rVV10 gives C22H32Se4 (space group P-1) an E_f of -0.08 eV atom⁻¹. DFT (r2SCAN) predicts that Ti2SiCrC4 (space group P3m1) has a magnetization M of 0.25 μB/atom.